{"formula": "PbZrO3", "sg": "#38", "case": "(010)-plane biaxial strain: +1.6%, cell clamped out of plane", "xc": "PET-OMat-S (machine-learned potential)", "E_strain [meV/atom]": 6.055, "direction-averaged in-plane stress σip (positive for tension) [GPa]": 3.794}
{"formula": "In4GaP3As2", "sg": "R3m", "case": "+2.4% biaxial strain in the (0001) plane", "xc": "PBE+D3", "E_strain [meV/atom]": 11.10, "direction-averaged in-plane stress σip (positive for tension) [GPa]": 2.695}
{"formula": "Mo3Se5S", "case": "free-standing 2D crystal, -0.75% in-plane biaxial strain", "xc": "CHGNet 0.3.0+D3(BJ) (machine-learned potential)", "E_strain [meV/atom]": 1.723, "average in-plane stress σ2D (+ tensile, − compressive) [N/m]": -1.185}
{"formula": "Zn7S5Se2", "sg": "#119", "case": "sheared by +2.25% between the [001] and [100] axes", "xc": "PET-OMAD-S+D3(BJ) (machine-learned potential)", "E_strain [meV/atom]": 1.358, "shear stress τ [GPa]": 0.993}
{"formula": "GeSi11", "sg": "#115", "case": "(001)-plane biaxial strain: +3.6%, cell clamped out of plane", "xc": "Tersoff (force field)", "E_strain [meV/atom]": 32.63, "direction-averaged in-plane stress σip (positive for tension) [GPa]": 6.655}
{"formula": "Nb2CN", "sg": "#6", "case": "ε_biax = -1% in the (100) plane", "xc": "CHGNet 0.3.0 (machine-learned potential)", "E_strain [meV/atom]": 1.385, "direction-averaged in-plane stress σip (positive for tension) [GPa]": -2.054}
{"formula": "ordered Ge0.8Si0.2", "sg": "#74", "case": "ε_biax = -2.25% in the (010) plane", "xc": "PET-MAD-S 1.6 (machine-learned potential)", "E_strain [meV/atom]": 10.43, "direction-averaged in-plane stress σip (positive for tension) [GPa]": -3.394}
{"formula": "TaNb2VC2", "sg": "Cm", "case": "+3.6% uniaxial strain along [100], other dimensions held", "xc": "MACE-MPA-0 (machine-learned potential)", "E_strain [meV/atom]": 15.84, "axial stress under uniaxial loading (tensile positive) [GPa]": 9.867}
{"formula": "ordered GaTe0.5Se0.5", "sg": "#187", "case": "ε_biax = +2.4% in the (0001) plane", "xc": "PET-OMat-S+D3(BJ) (machine-learned potential)", "E_strain [meV/atom]": 8.427, "direction-averaged in-plane stress σip (positive for tension) [GPa]": 2.023}
{"formula": "La2Co3Cu3", "sg": "Pmmm", "case": "-1.2% biaxial strain in the (001) plane", "xc": "PET-OMat-S (machine-learned potential)", "E_strain [meV/atom]": 1.948, "direction-averaged in-plane stress σip (positive for tension) [GPa]": -1.662}
{"formula": "MgBi", "sg": "#187", "case": "ε_biax = +1% in the (0001) plane", "xc": "PET-OMAD-S (machine-learned potential)", "E_strain [meV/atom]": 0.633, "direction-averaged in-plane stress σip (positive for tension) [GPa]": 0.379}
{"formula": "Zn3SeTe2", "sg": "I-4m2", "case": "+2.4% uniaxial strain along [001], other dimensions held", "xc": "Stillinger-Weber (force field)", "E_strain [meV/atom]": 4.207, "axial stress under uniaxial loading (tensile positive) [GPa]": 2.129}